Computed values

With PBEsol on HSE06 geometries, we obtain for Sr incorporated on the Hf sublattice neighboring Sr incorporated on the Hf sublattice (Sr_Hf–Sr_Hf) in hafnia [Pca21] (charge -1, spin 1/2, about C1 symmetry, nucleus: Hf with 7 O at 2.02 to 2.29 Å, 3.99 Å from the atom with the most spin) (remark: the electron may be partly the host's own; the isotropic part lacks core polarization) an isotropic hyperfine coupling constant of ¹⁷⁷Hf of 21.8 MHz and a dipolar ¹⁷⁷Hf hyperfine coupling constant T (A∥ = a_iso + 2T) of 6.86 MHz.